* ZnVZr₂ (space group No. 123): MACE-MPA-0 (machine-learned potential) formation energy -0.06 eV per atom
* ordered ZnGe₀.₅Si₀.₅Sb₂ (space group No. 121): optB88-vdW (remark: doubtful: it includes the strain energy of another functional's geometry) formation energy 0.05 eV per atom
* InAlSe2 (space group P-1): r2SCAN formation energy -0.79 eV per atom
* ordered ThNI₀.₇₅Br₀.₂₅ (space group No. 107): r2SCAN formation energy -2.16 eV per atom
* MgGaPd2 (space group Fm-3m): rSCAN formation energy -0.72 eV per atom
* AgAuY₂ (space group No. 38): LDA (remark: doubtful: it includes the strain energy of another functional's geometry) formation energy -0.61 eV per atom
* ZrCdGeO₅ (space group No. 15): PBEsol formation energy -2.20 eV per atom
* SnZnAg₂S₂Te₂ (space group No. 42): PET-OMAD-S (machine-learned potential) formation energy -0.23 eV per atom
* MgSrNI (space group No. 164): r2SCAN formation energy -1.02 eV per atom
* AuNa₃I₂ (space group No. 139): PBEsol formation energy -0.90 eV per atom
* Ir₆CrTi (space group No. 123): LDA (remark: doubtful: it includes the strain energy of another functional's geometry) formation energy -0.45 eV per atom
* ordered In₀.₅Al₀.₅Te (space group No. 8): GAM (remark: doubtful: it relaxed to a cell whose proportions differ from the given one's by over 8%) formation energy -0.04 eV per atom
* AlRuTa (space group No. 189): r2SCAN+rVV10 formation energy -0.48 eV per atom
* AlRh₃ (space group No. 139): MS-PBEl formation energy -0.54 eV per atom
* TiHf₂N (space group No. 194): TM formation energy -0.93 eV per atom
* ZrMgN₂ (space group No. 141): HSE06 formation energy -1.49 eV per atom
* CaS₂ (space group No. 71): r2SCAN formation energy -1.49 eV per atom
* pseudocubic Si₃P₄ (space group No. 215): r2SCAN formation energy -0.14 eV per atom
* Ca2MnO3 (space group P-3m1): optB88-vdW (remark: doubtful: it includes the strain energy of another functional's geometry) formation energy -2.69 eV per atom
* SnIrNb₆ (space group No. 200): PBEsol formation energy -0.29 eV per atom
* MnSe₂ (space group No. 194): PET-OMat-S (machine-learned potential) (remark: not the ground state; doubtful: it includes the strain energy of another functional's geometry) formation energy -0.36 eV per atom [observed: MnSe2 (Pa-3): formation enthalpy = -180.5 kJ/mol (298 K)]
* GaMg₂Ag (space group No. 160): r2SCAN+SOC formation energy -0.08 eV per atom
* Ba3SrCd2Sb4 (space group Cm): PBEsol formation energy -0.89 eV per atom
* Ag₂LaMg (space group No. 166): MS-B86bl formation energy -0.32 eV per atom
* CuGeSb (space group No. 198): PET-OMAD-S (machine-learned potential) formation energy 0.12 eV per atom
* PbMgSSe (space group No. 160): LDA (remark: doubtful: it includes the strain energy of another functional's geometry) formation energy -0.95 eV per atom
* La₂AsS (space group No. 123): RPA@r2SCAN formation energy -2.03 eV per atom
* ordered SnPtS₃Te₀.₅Se₀.₅ (space group No. 8): LDA (remark: doubtful: it includes the strain energy of another functional's geometry) formation energy -0.45 eV per atom
* ordered MgSiP₁.₅Sb₀.₅ (space group No. 5): HSE06 (remark: doubtful: it includes the strain energy of another functional's geometry) formation energy -0.36 eV per atom
* Pt2Ag3 (space group R-3m): r2SCAN formation energy -0.07 eV per atom
* CuRh (space group No. 141): HSE06 (remark: doubtful: it includes the strain energy of another functional's geometry) formation energy 0.06 eV per atom
* Rb₃Cl₂Br (space group No. 164): SevenNet-0+D3(BJ) (machine-learned potential) formation energy -2.09 eV per atom